First-principles data

Task: estimate the transition-state theory on r2SCAN+rVV10 result for the reaction EtSH → SEt* + H* (by S-H scission, opening one of the surface's Si-O bonds; EtSH = ethanethiol) on methylated amorphous SiO2 with 2.8 Si-CH3/nm² and 1.4 OH/nm² (model of SiOCH) (1.45 nm² supercell, gas pressure 10 Pa) (remark: this method missed its lab check on sticking probabilities; one patch of a glass that a learned potential made; the product can fall back, so it assumes a further step that takes 1 s; the slab may have a lower form).
Answer: log10 of the net rate per site in s⁻¹, ignoring competing reactions (150 °C) -11.6, log10 of the net rate per site in s⁻¹, ignoring competing reactions (250 °C) -11.7, log10 of the net rate per site in s⁻¹, ignoring competing reactions (350 °C) -11.9 and log10 of the net rate per site in s⁻¹, ignoring competing reactions (450 °C) -12.1